Calculated properties

Crystal	System	Functional	Remark	Result
bilayer of PtSSe (S-Pt-Se from the bottom) sliding from AbC AcB to AbC BaC stacking	sites lettered from the bottom, anions in capitals	r2SCAN+rVV10	not checked against measurements	sliding barrier per cell (AbC AcB start) 19.49 meV per unit cell; maximum restoring shear stress for interlayer sliding away from AbC BaC stacking 593 MPa
bilayer HfS₂ in antiparallel alignment as it slides from the AbC AcB to the AbC BaC configuration	under a vertical pressure of 2 GPa, sites lettered from the bottom, anions in capitals	optB86b-vdW	not checked against measurements; this method probably binds layers somewhat too strongly	E_barrier for interlayer sliding 22.44 meV per unit cell; sliding energy barrier per unit area 1.986 meV/Å²